DFT results

We ran hybrid DFT (HSE06) on the Sn_In-C_O associate in c-In2O3 (charge 0, spin 1/2, on the In site with 6 O at a mean 2.18 Å, about C1 symmetry, nucleus: In with 1 C at 2.15 Å and 5 O at 2.19 to 2.29 Å, 2.15 Å from the atom with the most spin) (remark: the isotropic part lacks core polarization) and found that its Fermi contact hyperfine parameter a of ¹¹⁵In is -154 MHz and its b(¹¹⁵In) (A∥ = a + 2b) is 6.48 MHz.
We ran PBEsol on HSE06 geometries on the H_i-In_Hf associate in m-HfO2 (charge -1, spin 1/2, about C1 symmetry, nucleus: In with 7 O at 2.09 to 2.37 Å, part of the defect, 4.22 Å from the atom with the most spin) (remark: this charge is never the stable one; the isotropic part lacks core polarization) and found that its Fermi contact hyperfine parameter a of ¹¹⁵In is 4.61 MHz and its b(¹¹⁵In) (A∥ = a + 2b) is 0.26 MHz.
When the O_i-In_Ga associate in monoclinic Ga2O3 (charge -1, spin 1/2, on the Ga site with 6 O at a mean 2.00 Å, about C1 symmetry, nucleus: In with 7 O at 2.10 to 2.29 Å, part of the defect, 2.29 Å from the atom with the most spin) is calculated with PBEsol on HSE06 geometries (remark: this charge is never the stable one; the isotropic part lacks core polarization), the Fermi contact hyperfine parameter a of ¹¹⁵In is -115 MHz and the b(¹¹⁵In) (A∥ = a + 2b) is -2.69 MHz.
We ran DD-PBE0 on HSE06 geometries on the V_N-In_Ga associate in GaN (charge +2, spin 1/2, about Cs symmetry, nucleus: In with 3 N at 2.10 to 2.11 Å, part of the defect and with the most spin) (remark: the isotropic part lacks core polarization) and found that its Fermi contact hyperfine parameter a of ¹¹⁵In is 677 MHz and its b(¹¹⁵In) (A∥ = a + 2b) is 93.3 MHz.
We ran r²SCAN on HSE06 geometries on Tc on Ga's site in InGaZnO4 (space group P2/m) (Ga and Zn ordered in rows, charge +1, spin 3/2, about Cs symmetry, nucleus: In with 6 O at 2.15 to 2.32 Å, 3.72 Å from the atom with the most spin) (remark: the isotropic part lacks core polarization) and found that its Fermi contact hyperfine parameter a of ¹¹⁵In is 17.4 MHz and its b(¹¹⁵In) (A∥ = a + 2b) is 1.28 MHz.
When the P_In-C_P associate in InP (charge 0, spin 1/2, about Cs symmetry, nucleus: In with 4 P at 2.56 to 2.58 Å, 2.58 Å from the atom with the most spin) is calculated with r²SCAN on HSE06 geometries (remark: the isotropic part lacks core polarization; in a test radical the isotropic part was over 25% off the all-electron value), the Fermi contact hyperfine parameter a of ¹¹⁵In is 222 MHz and the b(¹¹⁵In) (A∥ = a + 2b) is 11.8 MHz.
When the N_O-In_Zn associate in ZnO (charge +1, spin 1/2, about C1 symmetry, nucleus: In with 3 O at 2.05 to 2.07 Å and 1 N at 2.07 Å, part of the defect, 2.07 Å from the atom with the most spin) is calculated with DD-PBE0 on HSE06 geometries (remark: the isotropic part lacks core polarization), the Fermi contact hyperfine parameter a of ¹¹⁵In is -216 MHz and the b(¹¹⁵In) (A∥ = a + 2b) is 3.82 MHz.
We ran PBEsol on HSE06 geometries on the Te_Si-In_Si associate in Si (charge 0, spin 1/2, about C3v symmetry, nucleus: In with 3 Si at 2.50 Å and 1 Te at 2.85 Å, part of the defect, 4.35 Å from the atom with the most spin) (remark: the cell is far too small for this state; the isotropic part lacks core polarization) and found that its Fermi contact hyperfine parameter a of ¹¹⁵In is 34.5 MHz and its b(¹¹⁵In) (A∥ = a + 2b) is 4.40 MHz.